formula  symmetry  case  functional  remark  result
Co2ZnGe2  P-3m1, trigonal  -  PBEsol  without LO-TO splitting  highest zone-center phonon frequency 299 cm⁻¹
Cu2PbTe3  Imm2, orthorhombic  -  r2SCAN+SOC  -  formation energy -0.13 eV per atom
Mg3Te2S  Cc, monoclinic  -  PBEsol  -  static dielectric constant 7.9
C2GeSi7  Imm2  -  r2SCAN  -  bulk modulus 120 GPa
Sb2AlNAs2  P3m1, trigonal  -  LDA  -  formation energy 0.22 eV per atom
Ga2AlN2P  Imm2, orthorhombic  under biaxial strain of +1.5% in the (100) plane, other dimensions fixed  WC  -  computed band gap 0.00 eV
KRbLaYTe2S2  P2/m  -  HSE06  -  transverse speed of sound in a polycrystal 2.206 km/s; elastic Debye temperature 224.8 K
K2Ag4BiAs  Pmm2, orthorhombic  -  HSE06  without LO-TO splitting  highest zone-center phonon frequency 165 cm⁻¹
Be4SeTe3  P-4m2  -  HSE06  -  mean electron effective mass 0.35 electron masses
Ga5AlN6  Cmmm  -  r2SCAN  -  static dielectric constant 42.2
CaHfSb2  Cm, monoclinic  -  r2SCAN  -  lattice constant a 7.282 Å; lattice constant b 4.203 Å; lattice constant c 7.814 Å; density 6.750 g/cm³; mean distance to the nearest neighbour 2.984 Å; mean distance from Hf to its 6 nearest neighbours 2.928 Å
CaAl2C2  P-3m1, trigonal  -  r2SCAN  -  lowest optical phonon at the zone centre (negative if imaginary) 201.7 cm⁻¹; mean lattice thermal conductivity at 300 K 29.49 W/(m K); lattice thermal conductivity across the c axis at 300 K 34.51 W/(m K); lattice thermal conductivity along the c axis at 300 K 19.45 W/(m K); mean lattice thermal conductivity at 300 K with a single isotope of each element 30.40 W/(m K)